Computed values

[r2SCAN] Au5In2Sb2 [P-3m1]: closest Au–Au contact distance = 2.78 angstrom, first-neighbor distance r(Au–In) = 2.80 angstrom, first-neighbor distance r(Au–Sb) = 2.84 angstrom
[r2SCAN+rVV10] TlAuSe [Imma]: first-neighbor distance r(Au–Se) = 2.45 angstrom, first-neighbor distance r(Tl–Au) = 3.11 angstrom
[r2SCAN+rVV10] C16H12FeO2Se [P-1]: first-neighbor distance r(H–C) = 1.08 angstrom, first-neighbor distance r(C–O) = 1.15 angstrom, closest C–C contact distance = 1.22 angstrom, first-neighbor distance r(Fe–C) = 1.74 angstrom, first-neighbor distance r(C–Se) = 1.81 angstrom
[r2SCAN] Ca4N2HBr [R-3m]: first-neighbor distance r(Ca–N) = 2.43 angstrom, first-neighbor distance r(Ca–H) = 2.67 angstrom, first-neighbor distance r(Ca–Br) = 3.07 angstrom